{"compound": "gaseous [VEt4]2", "method": "PBE0-D3(BJ)", "remark": "a ground state's spin is unsure; a species has a lower, rearranged form", "dipole moment of the molecule, μ [D]": 0.11, "HOMO level [eV]": -6.08, "theoretical HOMO-LUMO separation [eV]": 4.26, "ZPE [kJ mol⁻¹]": 1332.4, "S°_298 [J/(mol K)]": 891, "harmonic wavenumber of the most intense infrared absorption [cm⁻¹]": 3024}
{"compound": "gaseous BCl2(NSi2H6)", "system": "NSi2H6: disilylamido", "method": "PBE0-D3(BJ)", "dipole moment of the molecule, μ [D]": 1.55, "HOMO level [eV]": -8.49, "theoretical HOMO-LUMO separation [eV]": 7.72, "ZPE [kJ mol⁻¹]": 169.5, "S°_298 [J/(mol K)]": 387, "harmonic wavenumber of the most intense infrared absorption [cm⁻¹]": 1342}
{"compound": "gaseous Al(SiCl2CH3)(CH3)Cl", "method": "ωB97X-D3(BJ)", "μ_tot [D]": 0.70}
{"compound": "isolated neutral S–Ca diatomic system", "system": "for the lowest state found, signed by the polarity of the calcium end", "method": "scalar-relativistic r²SCAN", "electric dipole moment μ(r = 1 Å) [D]": 1.61, "electric dipole moment μ(r = 1.1 Å) [D]": 1.73, "electric dipole moment μ(r = 1.2 Å) [D]": 1.29, "electric dipole moment μ(r = 1.3 Å) [D]": -0.78, "electric dipole moment μ(r = 1.4 Å) [D]": 0.90, "electric dipole moment μ(r = 1.5 Å) [D]": 1.82}
{"compound": "gaseous EtCOOH", "system": "name: propionic acid", "method": "ωB97M-V without VV10//ωB97X-D3(BJ)", "μ_tot [D]": 1.64, "static isotropic electronic polarizability α_iso [Å³]": 6.81}
{"compound": "gaseous SiCl2(OiPr)2", "method": "PBE0-D3(BJ)", "dipole moment of the molecule, μ [D]": 0.27, "HOMO level [eV]": -8.46, "theoretical HOMO-LUMO separation [eV]": 8.19, "ZPE [kJ mol⁻¹]": 531.1, "S°_298 [J/(mol K)]": 505, "harmonic wavenumber of the most intense infrared absorption [cm⁻¹]": 1110}
{"compound": "gaseous Mo(NtBu)2(OEt)2", "method": "PBE0-D3(BJ)", "dipole moment of the molecule, μ [D]": 2.14, "HOMO level [eV]": -6.45, "theoretical HOMO-LUMO separation [eV]": 5.71, "ZPE [kJ mol⁻¹]": 1034.6, "S°_298 [J/(mol K)]": 666, "harmonic wavenumber of the most intense infrared absorption [cm⁻¹]": 1139}
{"compound": "gaseous Al(NH2)3", "system": "name: triamidoaluminium", "method": "ωB97M-V without VV10//ωB97X-D3(BJ)", "μ_tot [D]": 0.01}
{"compound": "gaseous W(NtBu)2H(NMe2)", "method": "PBE0-D3(BJ)", "dipole moment of the molecule, μ [D]": 2.11, "HOMO level [eV]": -6.69, "theoretical HOMO-LUMO separation [eV]": 5.93, "ZPE [kJ mol⁻¹]": 900.4, "S°_298 [J/(mol K)]": 607, "harmonic wavenumber of the most intense infrared absorption [cm⁻¹]": 1303}
{"compound": "gaseous Cu(iPrCp)2", "method": "PBE0-D3(BJ)", "dipole moment of the molecule, μ [D]": 0.68, "HOMO level [eV]": -5.43, "theoretical HOMO-LUMO separation [eV]": 2.58, "ZPE [kJ mol⁻¹]": 878.9, "S°_298 [J/(mol K)]": 577, "harmonic wavenumber of the most intense infrared absorption [cm⁻¹]": 1383}
{"compound": "gaseous Li(MeCp)", "method": "PBE0-D3(BJ)", "dipole moment of the molecule, μ [D]": 3.75, "HOMO level [eV]": -5.74, "theoretical HOMO-LUMO separation [eV]": 4.98, "ZPE [kJ mol⁻¹]": 294.9, "S°_298 [J/(mol K)]": 321, "harmonic wavenumber of the most intense infrared absorption [cm⁻¹]": 778}
{"compound": "gaseous Ir(thd)3", "system": "thd: 2,2,6,6-tetramethyl-3,5-heptanedionato", "method": "PBE0-D3(BJ)", "dipole moment of the molecule, μ [D]": 0.04, "HOMO level [eV]": -5.62, "theoretical HOMO-LUMO separation [eV]": 4.63, "ZPE [kJ mol⁻¹]": 2234.9, "S°_298 [J/(mol K)]": 1069, "harmonic wavenumber of the most intense infrared absorption [cm⁻¹]": 1616}